According to transition-state theory on optB88-vdW//r2SCAN+rVV10, the reaction Cl* + Hf(MeCp)2Me(OMe) → Me* + Hf(MeCp)2Cl(OMe) (Hf(MeCp)2Me(OMe) = methoxo(methyl)bis(methylcyclopentadienyl)hafnium) on α-cristobalite SiO2(101) surface with 4.9 Cl atoms per nm² (surface cell area 1.63 nm², p = 10 Pa) (remark: r2SCAN+rVV10 missed its lab check on sticking probabilities; a higher saddle may lie on the way; with estimated vibrations) has a log10 of the rate constant of the reaction from the adsorbed state in s⁻¹ (250 °C) of -1.6. At the transition-state theory on optB88-vdW//r2SCAN+rVV10 level, the reaction O-[C5H13O2Si]* + HfCl4 → O-HfCl3* + [C5H13O2Si]Cl* at a full inhibitor layer of trimethoxy(propyl)silane (bound by Si(nPr)(OMe)3 + H* → SiC5H13O2* + CH4O; 2.0 per nm²) on amorphous TiO2 with 4.1×10¹⁴ OH/cm² (surface cell area 1.46 nm², p = 10 Pa) (remark: not checked against measurements; from a constrained structure, not a true saddle; one patch of a glass that a learned potential made; the top may be a constrained point on the way into the layer; with estimated vibrations) shows a log10 of the rate constant of the reaction from the adsorbed state in s⁻¹ (250 °C) of 4.5. At the transition-state theory on rev-vdW-DF2//r2SCAN+rVV10 level, the reaction [C8H17O3P]H* + HfCl4 → [C8H17O3P]HfCl3* + HCl at a full inhibitor layer of octylphosphonic acid (bound by OctPO3H2 → PC8H18O3* + ½ H2; 5.4 per nm²), less one molecule per cell, on clean W(110) (surface cell area 1.48 nm², p = 10 Pa) (remark: not checked against measurements; from a constrained structure, not a true saddle; the reference layer relaxed to a lower form; the top may be a constrained point on the way into the layer; with estimated vibrations) shows a log10 of the rate constant of the reaction from the adsorbed state in s⁻¹ (250 °C) of -19.3. According to transition-state theory on rev-vdW-DF2//r2SCAN+rVV10, the reaction Ru(tmm)(CO)3 → Ru(tmm)(CO)2* + CO (Ru(tmm)(CO)3 = tricarbonyl(trimethylenemethane)ruthenium) at a full inhibitor layer of ethanol (bound by EtOH + OH* → C2H5O* + H2O; 3.4 per nm²), less one molecule per cell, on amorphous MoO3 with 4.1 OH per nm² (a model of molybdenum's native oxide) (1.46 nm² cell, gas at 10 Pa) (remark: not checked against measurements; from a constrained structure, not a true saddle; one patch of a glass that a learned potential made; with estimated vibrations) has a log10 of the rate constant of the reaction from the adsorbed state in s⁻¹ (250 °C) of -0.6. According to transition-state theory on rev-vdW-DF2//r2SCAN+rVV10, the reaction [C3H5O]* + HfCl4 → Cl* + [C3H5O]HfCl3* at a full inhibitor layer of acetone (bound by acetone → C3H5O* + ½ H2; 4.4 per nm²) on clean Ru(0001) (surface cell area 1.57 nm², p = 10 Pa) (remark: not checked against measurements; from a constrained structure, not a true saddle; the top may be a constrained point on the way into the layer; with estimated vibrations) has a log10 of the rate constant of the reaction from the adsorbed state in s⁻¹ (250 °C) of 8.7. According to transition-state theory on optB88-vdW//r2SCAN+rVV10, the reaction Ru(tmm)(CO)3 → Ru(tmm)(CO)3* (between the inhibitors; Ru(tmm)(CO)3 = tricarbonyl(trimethylenemethane)ruthenium) at a full inhibitor layer of trimethoxy(propyl)silane (bound by Si(nPr)(OMe)3 → SiC6H15O3* + ½ H2; 1.4 per nm²) on clean Co(0001) (surface cell area 1.47 nm², p = 10 Pa) (remark: not checked against measurements; from a constrained structure, not a true saddle; the top may be a constrained point on the way into the layer; with estimated vibrations) has a log10 of the rate constant of the reaction from the adsorbed state in s⁻¹ (250 °C) of 7.6. According to transition-state theory on rev-vdW-DF2//r2SCAN+rVV10, the reaction O-H* + MoCl5 → O-MoCl4* + HCl at a full inhibitor layer of FC6H4NH2 (bound by FC6H4NH2 + OH* → C6H5NF* + H2O; 3.6 per nm²) on amorphous Al2O3 with 7.2×10¹⁴ OH/cm² (surface cell area 1.11 nm², p = 10 Pa) (remark: not checked against measurements; from a constrained structure, not a true saddle; one patch of a glass that a learned potential made; the adsorbed precursor is ionized, so this holds only at about one per cell; the slab has a lower form; with estimated vibrations) has a log10 of the rate constant of the reaction from the adsorbed state in s⁻¹ (400 °C) of -1.1. According to transition-state theory on rev-vdW-DF2//r2SCAN+rVV10, the reaction [C4H9S]* + Ru(EtCp)(NC4H4) → EtCp* + [C4H9S]Ru(NC4H4) (Ru(EtCp)(NC4H4) = (ethylcyclopentadienyl)(pyrrolyl)ruthenium) at a full inhibitor layer of butanethiol (bound by BuSH → C4H9S* + ½ H2; 6.1 per nm²) on clean Cu(111) (surface cell area 1.48 nm², p = 10 Pa) (remark: not checked against measurements; a structure isn't fully relaxed; a surface atom is drawn up, over an unknown barrier; an inhibitor lifts off the surface, over an unknown barrier; from a constrained structure, not a true saddle; with estimated vibrations) has a log10 of the rate constant of the reaction from the adsorbed state in s⁻¹ (250 °C) of -29.0. At the transition-state theory on rev-vdW-DF2//r2SCAN+rVV10 level, the reaction O-H* + HfCl4 → O-HfCl3* + HCl at a full inhibitor layer of pinacolborane (bound by HBpin + H* → BC6H12O2* + H2; 3.3 per nm²) on amorphous HfO2 with 6.7×10¹⁴ OH/cm² (surface cell area 1.19 nm², p = 10 Pa) (remark: not checked against measurements; from a constrained structure, not a true saddle; one patch of a glass that a learned potential made; the true top may be higher; with estimated vibrations) shows a log10 of the rate constant of the reaction from the adsorbed state in s⁻¹ (250 °C) of -8.7. According to transition-state theory on rev-vdW-DF2//r2SCAN+rVV10, the reaction Hf(NMe2)4 → Hf(NMe2)3* + NMe2* (Hf(NMe2)4 = tetrakis(dimethylamido)hafnium) at a full inhibitor layer of aniline (bound by aniline + OH* → C6H6N* + H2O; 4.9 per nm²), less one molecule per cell, on hydroxylated wurtzite ZnO(0001), with 5.6 bridging OH per nm² (1.44 nm² cell, gas at 10 Pa) (remark: not checked against measurements; from a constrained structure, not a true saddle; the polar slab has an unscreened field; with estimated vibrations) has a log10 of the rate constant of the reaction from the adsorbed state in s⁻¹ (250 °C) of -32.8. According to transition-state theory on rev-vdW-DF2//r2SCAN+rVV10, the reaction [C4H7O]* + MoF6 → F* + [C4H7O]MoF5* at a full inhibitor layer of butanal (bound by butanal → C4H7O* + ½ H2; 5.9 per nm²), less one molecule per cell, on clean Mo(110) (surface cell area 1.54 nm², p = 10 Pa) (remark: not checked against measurements; from a constrained structure, not a true saddle; the adsorbed precursor is ionized, so this holds only at about one per cell; with estimated vibrations) has a log10 of the rate constant of the reaction from the adsorbed state in s⁻¹ (400 °C) of 4.3. At the transition-state theory on optB88-vdW//r2SCAN+rVV10 level, the reaction [C2H5S]* + Ru(EtCp)2 → EtCp* + [C2H5S]Ru(EtCp) (Ru(EtCp)2 = bis(ethylcyclopentadienyl)ruthenium) at a full inhibitor layer of diethyl disulfide (bound by Et2S2 → 2 C2H5S*; 2.8 per nm²), less one molecule per cell, on clean TiN(100) surface (surface cell area 1.78 nm², p = 10 Pa) (remark: not checked against measurements; from a constrained structure, not a true saddle; the constraint may raise the top; with estimated vibrations) shows a log10 of the rate constant of the reaction from the adsorbed state in s⁻¹ (250 °C) of -10.5. According to transition-state theory on HSE06-D3(BJ)//r2SCAN+rVV10, the reaction C5H13O2Si* + H2 → C5H14O2Si + H* at a full inhibitor layer of trimethoxy(propyl)silane (bound by Si(nPr)(OMe)3 + H* → SiC5H13O2* + CH4O; 2.0 per nm²) on native oxide of tungsten, modeled as amorphous WO3 with 4.1 OH per nm² (surface cell area 1.46 nm², p = 10 Pa) (remark: r2SCAN+rVV10 missed its lab check on layers' densities and losses; one patch of a glass that a learned potential made; the saddle covers only part of the step; with estimated vibrations) has a log10 of the rate constant of the reaction from the adsorbed state in s⁻¹ (250 °C) of -13.3. According to transition-state theory on HSE06-D3(BJ)//r2SCAN+rVV10, the reaction Si3H8 → SiH2(SiH3)* + SiH3* on pristine Si0.5Ge0.5(100) with tilted dimers in a p(2×2) arrangement (surface cell area 1.22 nm², p = 10 Pa) (remark: r2SCAN+rVV10 missed its lab check on sticking probabilities; a higher saddle may lie on the way; a lower path may exist; an unconfirmed saddle; one random arrangement of the alloy; with estimated vibrations) has a log10 of the rate constant of the reaction from the adsorbed state in s⁻¹ (250 °C) of 9.0. According to transition-state theory on rev-vdW-DF2//r2SCAN+rVV10, the reaction HfCp(NMe2)3 → Hf(C5H5)(NMe2)2* + NMe2* (HfCp(NMe2)3 = (cyclopentadienyl)tris(dimethylamido)hafnium) on clean Pt(111) (surface cell area 1.07 nm², p = 10 Pa) (remark: this method missed its lab check on sticking probabilities; crowded by its periodic images; its electronic state is in doubt; other bonds change too; the saddle covers only part of the step; the saddle may be that of another motion) has a log10 of the rate constant of the reaction from the adsorbed state in s⁻¹ (250 °C) of 9.7.